formula & space group & system & theory & calculated smallest direct gap [eV] & experiment \\
\hline
2H-AlP & - & - & HSE06 & 3.316 & AlP (phase not stated): smallest direct gap 3.62 eV (77 K) \\
ordered Cd$_{0.25}$Zn$_{0.75}$S$_{0.75}$Te$_{0.125}$Se$_{0.125}$ & Pm, monoclinic & (100)-plane biaxial strain: +3% & PBEsol & 0.429 & - \\
AlNa$_3$CSe & No. 46 & (001) in-plane biaxial strain of -2% & HSE06@PBE & 1.743 & - \\
InGaAl2O6 & R3 & - & PBE+D3 & 3.106 & - \\
Sn2GeSi3N8 & Pm & - & PBEsol & 1.933 & - \\
Ag$_{6}$Al$_{5}$GaO$_{12}$ & P$\bar{3}$1m, trigonal & - & HSE06@PBE & 2.850 & - \\
ordered Mo$_{0.75}$W$_{0.25}$S$_{2}$ & Pmm2, orthorhombic & - & GW (G0W0 from PBE) & 1.807 & - \\
ordered Sn$_{0.5}$Ge$_{0.25}$Si$_{0.25}$O$_{2}$ & Pm, monoclinic & - & LDA & 1.448 & - \\